Computed values

K5LiAs2 (space group P63/mmc) by r2SCAN+rVV10 -> distance to the next valence band 0.00 eV